Formula  Symmetry  System  Method  Result
rutile (TiO2)  -  temperature: 300  Boltzmann equation in the hybrid HSE06  average phonon linewidth-to-frequency ratio at 300 K from the Boltzmann transport equation with HSE06 23.11 %
Fe6CoGe  R-3m  double counting: fixed, bands: r2scan, kelvin: 600  r2SCAN+DMFT at 600 K with a fixed double counting  resistivity change with the assumed scattering rate scaled by 0.1 10 %; paramagnetic PF (DMFT, 600 K) 0.3 μW/(cm K²); paramagnetic DMFT electronic thermal conductivity at 600 K 14.1 W/m·K